Calculated properties

[B2GP-PLYP-D3(BJ)//ωB97X-D3(BJ)] gas-phase dissociation BMe2(acac) → BMe2 + acac, acac: acetylacetonato (remark: not checked against measurements): dissociation energy at 0 K = 5.64 eV
[optB86b-vdW on r2SCAN geometries] TiSi2 (Cmcm, No. 63), point defect Sb(Si), most stable of the symmetry-inequivalent sites (remark: not checked against measurements): dissolution energy of Sb with elemental bulk Sb and Si as reference states = 1.61 eV
[r2SCAN] amorphous In-Ga-Zn-O (In:Ga:Zn = 1:1:4), O atom (bonded to 1 In, 1 Ga and 2 Zn; 2.98 Å from the defect) at an O vacancy holding one H (charge +1; as H on metal; the missing O was bonded to 2 Ga and 2 Zn; nearest metals Ga at 1.8 Å, Ga at 1.9 Å, Zn at 2.5 Å, Zn at 2.7 Å and Zn at 3.3 Å) (remark: not checked against measurements; a learned potential made the glass; includes a lasting rearrangement of the glass; without the cell's charged background, about 0.2 eV higher per unit of positive charge; with the core hole its sign may differ): initial-state chemical shift of the O 1s binding energy from its mean in the defect-free film = 0.48 eV, initial-state oxygen 1s core-electron binding energy minus that of the same atom without the defect = -0.01 eV
[PBEsol] Ag (Fm-3m, No. 225), (111)[1-10] shear loading, all other σij = 0 (remark: the same calculation in r2SCAN missed its lab check): ideal shear strength τ_max (first peak of true stress vs. strain) = 1.79 GPa
[PBEsol ΔSCF on r2SCAN+rVV10 geometries] bare Pd(111) surface, C atom (bonded to 3 H and C; one of 2 alike) of intact adsorbed iPrOH, coverage 0.95 × 10¹⁴ cm⁻²: BE(C 1s) relative to the Fermi edge with single-line experimental calibration = 284.17 eV
[r2SCAN on HSE06 geometries] monoclinic HfO2 (P21/c, No. 14), (Y(Hf)–Cu(i)) defect complex, charge -1, spin 1/2, about C1 symmetry, nucleus: O with 4 Hf at 2.10 to 2.32 Å, 2.88 Å from the atom with the most spin (remark: this charge is never the stable one): electric quadrupole interaction constant eQV_zz/h of O-17 = -0.54 MHz, integrated spin magnetization in the atom's Voronoi volume = 0.064 electrons
[PBEsol on HSE06 geometries] hexagonal GaN, (Mn(Ga)–S(N)) defect complex, charge 0, spin 5/2, about Cs symmetry, nucleus: Ga with 4 N at 1.91 to 1.97 Å, 3.3 Å from the atom with the most spin: ⁶⁹Ga quadrupole coupling constant = -11.7 MHz, integrated spin magnetization in the atom's Voronoi volume = 0.011 electrons
[r2SCAN+rVV10] bare amorphous Al2O3, etch step CH3F(g) → CH3 (on 1 O) + F (on 1 Al), with the surface's O-Al and O-Al formed, and O-Al parted (CH3F breaking its C-F bond), 1.11 nm² cell (remark: one patch of a glass that a learned potential made): ΔE_ZPE, adsorbed reactant to TS = -0.08 eV, ZPE correction to the transition-state energy relative to the separated reactants = -0.03 eV, zero-point energy term in the adsorption energy of the pre-reaction complex = 0.05 eV, zero-point energy difference, product minus isolated reactants = 0.04 eV
[PBEsol ΔSCF on r2SCAN+rVV10 geometries] bare Si(100) in the p(2×2) buckled-dimer reconstruction, N atom (bonded to 2 C and Hf; one of 2 alike) of intact adsorbed Hf(NEtMe)4, coverage 0.42 × 10¹⁴ cm⁻² (remark: not checked against measurements): N 1s core-level shift relative to N bonded to 2 C and one Hf in gas-phase Hf(NEtMe)4 = 0.22 eV
[CCSD(T)//ωB97X-D3(BJ)] electron-impact cracking of TaCl4Br gas to TaCl3Br⁺ + Cl + 2e⁻ (remark: not checked against measurements): thermodynamic threshold (T = 0 K) = 10.64 eV
[RPBE on rescaled r2SCAN geometries] Ru (P63/mmc), Al-Cl complex (substitutional Al and off-center substitutional Cl on two Ru sites), 96-site cell, d_pair = 3.08 Å, site-to-site distance 2.65 Å, no host neighbors in common, CN(Cl–Ru) = 3 (remark: the same calculation in r2SCAN missed its lab check on indium's pairs in Cu and Ag; may include binding to the vacancy beside Cl; the interaction reaches far, so further shells and periodic images may matter): binding energy of the complex (positive if association is favoured) = 0.226 eV
[r2SCAN + T-matrix and Boltzmann transport] zinc-blende InP (F-43m), interstitial C, charge +2, no free-carrier scattering, 1e20 defects/cm³ (remark: this method missed its lab check on dopants that give free carriers; the defect's scattering is probably a little low): ⟨τph-def⁻¹⟩ at 0.5 THz (IFC perturbation only) = 0.46 ns⁻¹, ⟨τph-def⁻¹⟩ at 1 THz (IFC perturbation only) = 52 ns⁻¹, ⟨τph-def⁻¹⟩ at 1.5 THz (IFC perturbation only) = 89 ns⁻¹, ⟨τph-def⁻¹⟩ at 2 THz (IFC perturbation only) = 67 ns⁻¹, ⟨τph-def⁻¹⟩ at 3 THz (IFC perturbation only) = 74 ns⁻¹